DFT results

Within DFT-r2SCAN, AlHf2O3 in Cmcm is found to have a crystal density of 7.94 g/cm3, an energy relative to competing phases of 88 meV atom⁻¹, a cohesive energy of 7.03 eV/atom and an electronic DOS g(E$_{F}$) of 0.11 per eV per atom.

Y$_{2}$Sr$_{2}$Se$_{5}$ in #123 was studied in DFT-r2SCAN, where its crystal density equals 4.64 g/cm3, its energy relative to competing phases equals 293 meV atom⁻¹, its cohesive energy equals 4.72 eV/atom and its electronic DOS g(E$_{F}$) equals 0.09 per eV per atom.

Ta$_{3}$YN$_{6}$ in #11 was studied in DFT-r2SCAN, where its crystal density equals 10.75 g/cm3, its energy relative to competing phases equals 133 meV atom⁻¹ and its cohesive energy equals 6.98 eV/atom.

Ir$_{4}$B in #11 was studied in DFT-r2SCAN, where its crystal density equals 19.75 g/cm3, its energy relative to competing phases equals 12 meV atom⁻¹, its cohesive energy equals 7.05 eV/atom and its electronic DOS g(E$_{F}$) equals 0.58 per eV per atom.

FeWMg$_{2}$ in #129 was studied in DFT-r2SCAN, where its crystal density equals 6.59 g/cm3, its energy relative to competing phases equals 57 meV atom⁻¹, its cohesive energy equals 3.96 eV/atom and its electronic DOS g(E$_{F}$) equals 0.47 per eV per atom.

Ca5ZnO6 in C2/m was studied in DFT-r2SCAN, where its crystal density equals 3.83 g/cm3, its energy relative to competing phases equals 58 meV atom⁻¹ and its cohesive energy equals 5.31 eV/atom.

When InLaSe3 (hexagonal) is measured, the density is 5.78 g/cm³ (directly measured density, not X-ray). InLaSe$_{3}$ in #99 was studied in r2SCAN+rVV10, where its crystal density equals 6.31 g/cm3, its energy relative to competing phases equals 114 meV atom⁻¹, its cohesive energy equals 4.41 eV/atom and its electronic DOS g(E$_{F}$) equals 0.04 per eV per atom.

PdCoGe in #63 was studied in DFT-r2SCAN, where its crystal density equals 9.60 g/cm3, its energy relative to competing phases equals 95 meV atom⁻¹, its cohesive energy equals 4.44 eV/atom and its electronic DOS g(E$_{F}$) equals 0.21 per eV per atom.

AgLi$_{2}$Na$_{2}$Cl$_{5}$ in #71 was studied in DFT-r2SCAN, where its crystal density equals 2.89 g/cm3, its energy relative to competing phases equals 16 meV atom⁻¹ and its cohesive energy equals 3.25 eV/atom.

Within r2SCAN+rVV10, TiCuS$_{2}$ in #160 is found to have a crystal density of 4.52 g/cm3, an energy relative to competing phases of 72 meV atom⁻¹, a cohesive energy of 4.93 eV/atom and an electronic DOS g(E$_{F}$) of 0.45 per eV per atom.

Within DFT-r2SCAN, Fe$_{6}$Ca$_{5}$O$_{14}$ in #148 is found to have a crystal density of 3.66 g/cm3, an energy relative to competing phases of 80 meV atom⁻¹ and a cohesive energy of 5.40 eV/atom.

When FeMnO3 (bixbyite, Ia-3) is measured, the density is 4.945 g/cm³. FeMnO$_{3}$ in #146 was studied in DFT-r2SCAN, where its crystal density equals 5.33 g/cm3, its energy relative to competing phases equals 19 meV atom⁻¹ and its cohesive energy equals 5.14 eV/atom.

BeZn$_{4}$O$_{5}$ in #4 was studied in DFT-r2SCAN, where its crystal density equals 5.50 g/cm3, its energy relative to competing phases equals 20 meV atom⁻¹ and its cohesive energy equals 4.27 eV/atom.

In the lab, P3N5 (γ, Imm2) shows a density of 3.65 g/cm³. Within DFT-r2SCAN, P3N5 in Pna21 is found to have a crystal density of 2.94 g/cm3, an energy relative to competing phases of 26 meV atom⁻¹ and a cohesive energy of 4.66 eV/atom.

Within DFT-r2SCAN, Pt$_{3}$Ni$_{2}$ in #213 is found to have a crystal density of 17.11 g/cm3, an energy relative to competing phases of 89 meV atom⁻¹, a cohesive energy of 5.31 eV/atom and an electronic DOS g(E$_{F}$) of 1.06 per eV per atom.

Within DFT-r2SCAN, TiYLaO$_{5}$ in #62 is found to have a crystal density of 5.92 g/cm3, an energy relative to competing phases of 58 meV atom⁻¹ and a cohesive energy of 7.02 eV/atom.

Within DFT-r2SCAN, AlCu$_{4}$B in #39 (spin polarisation off) is found to have a crystal density of 6.81 g/cm3, a cohesive energy of 4.11 eV/atom and an electronic DOS g(E$_{F}$) of 0.284 per eV per atom.

RuCoLaBaO$_{6}$ in #146 was studied in r2SCAN+U, where its crystal density equals 6.94 g/cm3 and its energy relative to competing phases equals 24 meV atom⁻¹.

Within DFT-r2SCAN, NaSbF$_{6}$ in #14 is found to have a crystal density of 3.37 g/cm3, an energy relative to competing phases of -191 meV atom⁻¹ and a cohesive energy of 3.84 eV/atom.

In the lab, Al2ZnSe4 (I-4) shows a density of 4.37 g/cm³ (direct experimental density, not x-ray). Al$_{2}$ZnSe$_{4}$ in #82 was studied in DFT-r2SCAN, where its crystal density equals 4.27 g/cm3, its energy relative to competing phases equals -30 meV atom⁻¹ and its cohesive energy equals 3.67 eV/atom.

YMnAlSi2 in P-3m1 was studied in DFT-r2SCAN, where its crystal density equals 3.78 g/cm3, its cohesive energy equals 4.49 eV/atom and its electronic DOS g(E$_{F}$) equals 0.206 per eV per atom.

Within DFT-r2SCAN, InBiO$_{3}$ in #2 is found to have a crystal density of 8.39 g/cm3, an energy relative to competing phases of 23 meV atom⁻¹ and a cohesive energy of 4.19 eV/atom.

Within DFT-r2SCAN, InV$_{2}$Ta in #123 is found to have a crystal density of 9.57 g/cm3, an energy relative to competing phases of 82 meV atom⁻¹, a cohesive energy of 4.96 eV/atom and an electronic DOS g(E$_{F}$) of 0.72 per eV per atom.

Within DFT-r2SCAN, CuBiBaF$_{7}$ in #14 is found to have a crystal density of 6.33 g/cm3, an energy relative to competing phases of 11 meV atom⁻¹ and a cohesive energy of 4.30 eV/atom.